formula, space group, system, method, remark, result
K1 Mo1 O5 Sb1, #14, -, r2SCAN+rVV10, -, shear modulus 17 GPa; Young's modulus 44 GPa
Hf3MoAl2, P-3m1, -, "a learned potential, on a structure that the potential relaxed and DFT didn't", -, "volume by a learned potential, on a structure that it relaxed and DFT didn't 18.45 Å³ per atom; formation energy by a learned potential, on a structure that it relaxed and DFT didn't -0.343 eV per atom; energy above rivals by a learned potential, on a structure that it relaxed and DFT didn't 12 meV per atom"
Al1 As2 Ga1 Si4, #186, -, r2SCAN+rVV10, -, net moment 0.00 μB per atom
BeSi4C4, R3m, -, r2SCAN, -, energy of formation -0.10 eV per atom
B4 Fe1 Mn2, #71, -, r2SCAN, -, volume 8.2 Å³ per atom
LaMo2Si2C, P4/mmm, -, time-dependent r2SCAN, -, main peak of electron energy loss by TDDFT 19.6 eV
Na2NiHfO4, P2/m, -, r2SCAN+U, -, net moment 0.00 μB per atom
B2O3NH3, R3, -, r2SCAN, -, bulk modulus 71 GPa
As4 Mg1, #92, "temperature: 300, bands: hse06, carriers: holes, doping: 19", r2SCAN's bands fitted to HSE06's (with spin-orbit coupling), -, "band gap of the bands used, in HSE06 with spin-orbit coupling 1.45 eV"
C2 Hf1 Zr2, #166, -, "r2SCAN, from the Fermi surface", -, mean plasma frequency 2.57 eV
As1 O4 Sb1 Zn1, #55, -, r2SCAN+rVV10, -, volume 14.2 Å³ per atom
Cr3 Fe1 O12 Tb4, #2, -, r2SCAN+rVV10, -, density 7.87 g/cm³; energy above competing phases 3 meV/atom
As4 Fe6 O15, #2, -, r2SCAN, -, energy of formation -1.47 eV per atom
Heusler Ru2TiAl, Fm-3m, (331) surface, r2SCAN, -, surface energy 2.68 J/m²
In1 Se3 Si1, #148, -, r2SCAN+rVV10, -, bulk modulus 33 GPa
B1 Bi1 O5 Si1, #144, -, r2SCAN, -, shear modulus 67 GPa; Young's modulus 172 GPa
Ca1 Nb2 O12 Ti2 Zn2, #148, -, HSE06, -, calculated band gap 5.06 eV
In1 La1 Se2, #227, -, r2SCAN+rVV10, -, density 5.49 g/cm³; energy above competing phases 118 meV/atom; cohesive energy 4.59 eV/atom
Ca2AgBiTe4, P2/m, -, r2SCAN+rVV10, -, calculated least direct gap 0.82 eV
In2 Sb2 Te5, #164, -, r2SCAN+rVV10, -, energy of formation -0.27 eV per atom
FeO(OH), R3m, temperature: 300, Boltzmann equation in r2SCAN+rVV10, -, "mean width of the phonons, as a share of their frequency, in r2SCAN with dispersion forces at 300 K 2.6 %; share of the lattice thermal conductivity that is tunnelling between modes at 300 K by the Boltzmann equation in r2SCAN 1.34 %"
B2 Ru3 Y1(11-20), #191, -, r2SCAN+rVV10, -, surface energy 2.64 J/m²
Mg2 O8 Ti3, #2, NM calculation, PBE0, -, calculated band gap 5.44 eV
Bi3 Pb4, #220, -, r2SCAN+rVV10, -, net moment 0.00 μB per atom
KIn3Se4, I422, -, r2SCAN+rVV10, -, energy of formation -0.83 eV per atom
C7 N1 Ta12, #146, -, "r2SCAN, intrinsic part, bands filled at 300 K", -, spin Hall conductivity in r2SCAN -708 ħ/e S/cm; spin Hall conductivity in r2SCAN with the spin along its own flow 423 ħ/e S/cm
Bi4 O18 Sr2 Ti5, #41, -, r2SCAN+rVV10, -, change of the mean refractive index with pressure 8.25 10⁻³ per GPa; largest stress-optic coefficient 12.06 per TPa; largest acousto-optic figure of merit for longitudinal sound 11.60 10⁻¹⁵ s³/kg; largest Brillouin figure n⁷p²/ρv 586 10⁻⁹ m² s/kg
Au5 Ba1, #191, -, PBEsol, -, shear modulus 26 GPa; Young's modulus 73 GPa
Al2 Sr1 Te4, #97, -, r2SCAN+rVV10, -, net moment 0.00 μB per atom
Hf8 S1, #189, -, r2SCAN, -, energy of formation -0.27 eV per atom
strontium metasilicate (SrSiO₃), #221, -, r2SCAN0, -, net moment 0.00 μB per atom
Bi2Ti2O7, P31, -, r2SCANh, without LO-TO splitting, top optical phonon 814 cm⁻¹